Simulation summary

| Crystal | Symmetry | Method | Remark | Result |
|---|---|---|---|---|
| Rb3Au2 | P4/mbm | DFT (r2SCAN) | - | maximum magnetic moment on an individual atom 0.04 μB; μ_0M 0.02 T; absolute spin polarisation at the Fermi level 16 %; lowest energy among non-FM spin configurations, referenced to FM 16 meV per magnetic atom |
| Mn2Ni2N | I4/mmm | DFT (PBE) | - | maximum magnetic moment on an individual atom 2.47 μB; μ_0M 0.00 T; absolute spin polarisation at the Fermi level 0.0 %; lowest energy among non-FM spin configurations, referenced to FM -128 meV per magnetic atom |
| PmNiO3 | P21/m | r2SCAN+U | 4f moments left out | maximum magnetic moment on an individual atom 1.06 μB; μ_0M 0.00 T; lowest energy among non-FM spin configurations, referenced to FM -7 meV per magnetic atom |
| KCoTeCl | P4/nmm | r2SCAN+rVV10 | - | maximum magnetic moment on an individual atom 2.11 μB; μ_0M 0.00 T; lowest energy among non-FM spin configurations, referenced to FM -137 meV per magnetic atom |
| K2Ni(CO3)2 | R-3m | DFT (r2SCAN) | - | maximum magnetic moment on an individual atom 1.71 μB; μ_0M 0.00 T; lowest energy among non-FM spin configurations, referenced to FM -16 meV per magnetic atom |
| Co(IO3)3 | R-3 | r2SCAN+rVV10 | - | maximum magnetic moment on an individual atom 2.95 μB; μ_0M 0.00 T; lowest energy among non-FM spin configurations, referenced to FM -7 meV per magnetic atom |
| K2RuSb2 | Ibam | DFT (r2SCAN) | - | maximum magnetic moment on an individual atom 0.51 μB; μ_0M 0.00 T; absolute spin polarisation at the Fermi level 0.0 %; lowest energy among non-FM spin configurations, referenced to FM -6 meV per magnetic atom |
| V3Re3Si2B | P-62m | DFT (r2SCAN) | - | maximum magnetic moment on an individual atom 0.24 μB; μ_0M 0.06 T; absolute spin polarisation at the Fermi level 43 %; lowest energy among non-FM spin configurations, referenced to FM 1.7 meV per magnetic atom |
| ZnCo(SeO3)2 | Pnn2 | r2SCAN+U | - | maximum magnetic moment on an individual atom 2.62 μB; μ_0M 0.00 T; lowest energy among non-FM spin configurations, referenced to FM -3 meV per magnetic atom |
| Eu2IF3 | P-3m1 | r2SCAN+rVV10 | - | maximum magnetic moment on an individual atom 6.74 μB; μ_0M 1.40 T; lowest energy among non-FM spin configurations, referenced to FM 1 meV per magnetic atom |
| KMn2PS | Cmcm | r2SCAN+rVV10 | - | maximum magnetic moment on an individual atom 3.78 μB; μ_0M 0.00 T; lowest energy among non-FM spin configurations, referenced to FM -583.8 meV per magnetic atom |
| AgVCl4 | Fdd2 | r2SCAN+rVV10 | - | maximum magnetic moment on an individual atom 1.73 μB; μ_0M 0.00 T; lowest energy among non-FM spin configurations, referenced to FM -40.6 meV per magnetic atom |